Simulation summary

Ir2Co7Ni (P3m1), external pressure of 10 GPa by PET-OMat-S (machine-learned potential) => volume 11 Å³ per atom
TaTiPtAl3 (P-3m1), P-3m1 ordering, 25% unlike pairs by EAM (force field) (remark: doubtful: it relaxed to a cell whose proportions differ from the given one's by over 8%) => volume 17 Å³ per atom
Ta2W6NbCo (Amm2) by r2SCAN => volume 16 Å³ per atom
Sr2NiPdTe4 (C2/m) by r2SCAN => volume 31 Å³ per atom